DFT results

Compound	System	Theory	Shortest Er–Sb bond length, q = 0 [Å]	Er off-site displacement, q = 0 [Å]
InSb	erbium at the indium position	HSE	2.94	0.16